We ran TM on Ti_Zr (site 1 of 2) in intermetallic Zr₂InAl [I4̄m2] (1 in 18) (remark: doubtful: it includes the strain energy of another functional's geometry) and found that its substitution energy is 0.28 eV.
When the (100) surface of Ga6PAs5 [C2] (6.0 Å film) is calculated with DFT-LDA (remark: doubtful: it includes the strain energy of another functional's geometry), the surface energy is 0.86 J/m².
We ran DFT (PBEsol) on a neutral As vacancy (next to 4 Al) in Ga2Al4As3Sb3 [P3m1] (48-atom cell, from the pure elements) and found that its defect formation energy is 3.27 eV.
When I_S in Hg₅S₂Te₃ [I4̄m2] (1 in 10) is calculated with optB86b-vdW (remark: doubtful: it includes the strain energy of another functional's geometry), the substitution energy is -0.49 eV.